Simulation summary

Q: What does HISS give for PtZn2Al (P63/mmc)?
A: The DOS near E_F (about ±0.4 eV) is 0.187 states/eV per atom.

Q: What does DFT (r2SCAN) give for the MgScRhPd(110) surface (F-43m, No. 216) (4.5 Å film)?
A: The DOS near E_F (about ±0.2 eV) is 0.357 states/eV per atom.

Task: estimate the DFT-PBEsol result for the (110) surface of MoCoGa (F-43m) (9.8 Å film).
Answer: electron work function 4.53 eV

Q: What does hybrid DFT (HSE06) give for the V2CS(11-20) surface (R-3m, No. 166) (4.6 Å film)?
A: The DOS near E_F (about ±0.2 eV) is 0.361 states/eV per atom.

Task: estimate the DSH result for a substitutional Se impurity at the Br site (next to 2 Be) in CsBeBr3 (Cmc21, No. 36) (1 in 18).
Answer: computed gap between the highest occupied and lowest unoccupied levels 3.885 eV, total magnetic moment per cell 1 Bohr magnetons and maximum local spin moment 0.550 Bohr magnetons

Q: What does DFT-PBEsol give for the Au3Cu(11-20) surface (R-3m, No. 166) (7.1 Å film)?
A: The computed energy band gap is 0.00 eV.
In the lab, bulk Au3Cu (ordered L1_2, Pm-3m) shows a band gap of 0 eV (metallic, no gap).

Task: estimate the r²SCAN+rVV10 result for the neutral Sc self-interstitial in Sc6Sb2P (P-62m, No. 189) (27-atom cell).
Answer: DOS near E_F (about ±0.4 eV) 0.866 states/eV per atom

Q: What does PET-MAD-S 1.6 (machine-learned potential) give for CdSnAsSb (I212121, No. 24)?
A: The heat of formation is -0.12 eV atom⁻¹.

Task: estimate the DFT (r2SCAN) result for a substitutional Ga impurity at the Ge site (5-fold site) in La3Pd4Ge4 (C2/m, No. 12) (1 in 12).
Answer: DOS near E_F (about ±0.4 eV) 0.606 states/eV per atom

Q: What does DFT (r2SCAN) give for the Ni3Ge2(0001) surface (R-3m, No. 166) (12.2 Å film)?
A: The ⟨d_NN⟩ is 2.380 angstrom, the film thickness (nucleus to nucleus) is 10.62 angstrom and the shortest interatomic contact is 2.331 angstrom.

Task: estimate the DFT-PBEsol result for Fr2AsOF5 (I4mm) (remark: doubtful).
Answer: reciprocal of the direction-averaged inverse hole effective mass 2.579 m_e

Task: estimate the DFT-PBEsol result for a substitutional S impurity at the F site (3-fold site) in beta-Na2ThF6 (1 in 18).
Answer: total magnetic moment per cell 1 Bohr magnetons and maximum local spin moment 0.683 Bohr magnetons